crystal, system, theory, remark, result
a-InGaO (In:Ga = 3:1), "In atom (bonded to 6 O; 2.76 Å from the defect) at an O vacancy (charge +2; the missing O was bonded to 4 In; nearest metals In at 2.5 Å, In at 2.6 Å, In at 2.7 Å, In at 2.8 Å and Ga at 2.9 Å)", r2SCAN, "such values missed their lab check, which had only other elements; a learned potential made the glass; the sign means little, as η is near 1", ¹¹⁵In quadrupole coupling C_Q (eQV_zz/h) 271 MHz; EFG tensor asymmetry 0.97
amorphous In-Zn oxide (In:Zn = 1:2), "In atom (bonded to 6 O at 2.15 to 2.30 Å), defect-free, quenched sample 3", r2SCAN with semicore states, "such values missed their lab check, which had only other elements; a learned potential made the glass", ¹¹⁵In quadrupole coupling C_Q (eQV_zz/h) 111 MHz
amorphous In-Ga-Zn-O (In:Ga:Zn = 2:1:1), "In atom (bonded to 5 O; to 6 O without the defect; 3.65 Å from the defect) at an O vacancy (charge +2; the missing O was bonded to 1 In and 2 Ga; nearest metals Ga at 1.7 Å, Ga at 2.2 Å, In at 2.3 Å, Zn at 3.1 Å and In at 3.3 Å)", HSE06 on r2SCAN geometries, "such values missed their lab check, which had only other elements; a learned potential made the glass; includes a lasting rearrangement of the glass", ¹¹⁵In quadrupole coupling C_Q (eQV_zz/h) 359 MHz
a-InGaO (In:Ga = 1:2), "In atom (bonded to 5 O at 2.11 to 2.24 Å), non-defective cell, melt-quench realization 7", LAK on r2SCAN geometries, "such values missed their lab check, which had only other elements; a learned potential made the glass", ¹¹⁵In quadrupole coupling C_Q (eQV_zz/h) -207 MHz
amorphous In-Ga-Zn-O (In:Ga:Zn = 3:1:1), "In atom (bonded to 6 O; 3.19 Å from the defect) at interstitial H (charge -1; as a hydroxyl; nearest metals Zn at 2.5 Å, Ga at 2.7 Å, In at 2.7 Å, Zn at 2.7 Å and In at 2.9 Å)", LAK on r2SCAN geometries, "such values missed their lab check, which had only other elements; a learned potential made the glass; it may ionize in a larger cell; metals trap two of the electrons, and in HSE06 such forms are almost never as stable as charge +1", ¹¹⁵In quadrupole coupling C_Q (eQV_zz/h) -252 MHz
amorphous In-Ga-Zn-O (In:Ga:Zn = 4:1:1), "In atom (bonded to 6 O at 2.08 to 2.29 Å), non-defective cell, melt-quench realization 5", r2SCAN with semicore states, "such values missed their lab check, which had only other elements; a learned potential made the glass", ¹¹⁵In quadrupole coupling C_Q (eQV_zz/h) -127 MHz
a-InGaO (In:Ga = 2:1), "In atom (bonded to 5 O; 3.62 Å from the defect) at an O vacancy (charge +2; the missing O was bonded to 1 In and 2 Ga; nearest metals Ga at 2.1 Å, In at 2.2 Å, Ga at 2.6 Å, Ga at 2.8 Å and In at 3.6 Å)", HSE06 on r2SCAN geometries, "such values missed their lab check, which had only other elements; a learned potential made the glass; includes a lasting rearrangement of the glass; the sign means little, as η is near 1", ¹¹⁵In quadrupole coupling C_Q (eQV_zz/h) -323 MHz
a-InZnO (In:Zn = 1:3), "In atom (bonded to 6 O; 3.69 Å from the defect) at interstitial H (charge -1; as H on metal; nearest metals Zn at 1.6 Å, Zn at 1.7 Å, Zn at 2.0 Å, Zn at 2.6 Å and Zn at 3.4 Å)", r2SCAN, "such values missed their lab check, which had only other elements; a learned potential made the glass; usually not the lowest form at this charge", ¹¹⁵In quadrupole coupling C_Q (eQV_zz/h) -229 MHz; EFG tensor asymmetry 0.47